DFT results

PBEsol run on V3Al [P4/mmm] finished: density of states N(E) averaged over approximately E_F ± 0.4 eV = 0.862 states/eV per atom
r2SCAN run on NaAuF2 [P63/mmc] finished: density = 8.228 g cm⁻³, mean distance to the closest neighbouring atom = 2.303 angstrom, unit cell dimension a = 3.068 angstrom, c-axis length = 12.77 angstrom, mean distance d_avg of the 6 nearest atoms from the Au site = 2.573 angstrom